Formula  Space group  Case  Functional  Elastic strain energy [meV per atom]  Mean biaxial stress (tension positive) [GPa]
ordered W0.5Mo0.5S1.75Te0.25  P3m1  +2.25% (0001) biaxial strain, out-of-plane dimension fixed  GFN1-xTB (tight binding)  11.41  4.445